crystal	space group	case	theory	MLIP migration energy for vacancy-mediated Cl diffusion along the most favorable pathway [eV]
Ba2TeCl2	P-3m1	ion: Cl, by: vacancy, directions: 1	a learned potential (on structures that it relaxed and DFT didn't)	0.25